First-principles data

Q: What does GGA-PBEsol give for a two-dimensional crystal of ordered Zn0.5Cd0.5PS3?
A: The electron affinity is 4.24 eV.

Task: estimate the GGA-PBE result for a two-dimensional crystal of ordered ZrS1.5Se0.5 (using the Sn2S3Se cell parameters).
Answer: electron affinity 5.38 eV

Task: estimate the r2SCAN+rVV10 result for a two-dimensional crystal of ordered GeSe0.5Te0.5 (under an in-plane biaxial strain of +2%).
Answer: electron affinity 3.71 eV

Q: What does r²SCAN give for a two-dimensional crystal of Ga2Ge2S5 (using the Sc2Ge2S5 cell parameters)?
A: The electron affinity is 5.52 eV.